{"compound": "reaction HfNBr* + H* → HfN* + HBr* on Hf/N-terminated HfN(100)", "method": "r²SCAN+rVV10//rev-vdW-DF2", "remark": "the same calculation in rev-vdW-DF2 missed its lab check; the program warned about an electronic state; freeing the products takes more than this barrier; only an estimate, as no saddle converged; a reactant or product has no intact minimum", "activation barrier from the separately adsorbed reactants [eV]": 3.58}
{"compound": "cubic silicon", "space_group": "Fd3̄m, no. 227", "system": "Si-site B at the (111) ESF, charge 0, carrier retained (heavily doped case), bulk site taken as zero", "method": "HSE06 on r²SCAN geometries (VASP)", "remark": "not checked against measurements; the cell has little or no gap", "site energy (1.2 Å from the fault's middle, in cubic stacking) [eV]": -0.049, "site energy (2.0 Å from the fault's middle, in hexagonal stacking) [eV]": -0.021}
{"compound": "amorphous In-Zn oxide (In:Zn = 1:1)", "system": "Zn atom (bonded to 4 O; to 5 O without the defect; 3.59 Å from the defect) at interstitial H (charge -1; as a hydroxyl; nearest metals Zn at 2.4 Å, Zn at 2.4 Å, Zn at 2.5 Å, In at 2.7 Å and In at 3.0 Å)", "method": "HSE06 on r²SCAN geometries", "remark": "such values missed their lab check; a learned potential made the glass; it may ionize in a larger cell; metals trap two of the electrons, and in HSE06 such forms are almost never as stable as charge +1; the sign means little, as η is near 1", "quadrupole coupling C_Q of ⁶⁷Zn [MHz]": -21.0}
{"compound": "gaseous GeF2(NH2)2", "system": "name: diaminodifluorogermane", "method": "ωB97X-D3(BJ)", "Ge-F distance (center to ligand) [Å]": 1.731, "Ge-N distance (center to ligand) [Å]": 1.794, "F-Ge-F angle [degrees]": 103, "smallest F-Ge-N angle [degrees]": 105, "largest F-Ge-N angle [degrees]": 116, "N-Ge-N angle [degrees]": 112}
{"compound": "β-silicon nitride", "system": "hydrogen–oxygen defect pair (Hᵢ–Oᵢ), total spin moment of 1 μB in the 0 charge state and 0 μB in the -1 charge state, with a metastable structure in the 0 charge state", "method": "r²SCAN", "remark": "one charge is never the lowest (negative U)", "mass-weighted displacement ΔQ between the charge states (0/-1) [amu^½ Å]": 2.61, "largest displacement of an atom between the charge states (0/-1) [Å]": 0.36}
{"compound": "removal of a neutral NC₄H₈ fragment from SnCl₃(NC₄H₈)⁺ in vacuum to leave SnCl₃⁺", "system": "ligand: pyrrolidino", "method": "ωB97M-V//ωB97X-D3(BJ)", "remark": "not checked against measurements; the ion is at best metastable", "dissociation energy at 0 K [eV]": 3.15}
{"compound": "gas-phase reaction Zr(OEt)4 + NH3 → Zr(NH2)(OEt)3 + EtOH", "method": "transition-state theory on CCSD(T)//PBE0-D3(BJ)", "remark": "not checked against measurements; the saddle lies below the separated products; the barrier from the reactants' complex may be much higher", "log10 of the rate per molecule in s⁻¹ under 100 Pa of the co-reactant (200 °C)": -2.3, "log10 of the rate per molecule in s⁻¹ under 100 Pa of the co-reactant (300 °C)": -1.5, "log10 of the rate per molecule in s⁻¹ under 100 Pa of the co-reactant (400 °C)": -0.9}
{"compound": "water impurity in amorphous InGaZnO₄ (one extra H2O, in molecular form or as two OH groups)", "system": "mean over sites beside voids, Fermi level at the conduction band minimum, against water vapour", "method": "r²SCAN", "remark": "a learned potential made the glass; not checked against measurements, and a related check on crystals missed; without dispersion", "formation energy (charge 0, as two hydroxyls) [eV]": -1.14, "formation energy (charge 0, as a whole molecule) [eV]": -0.81}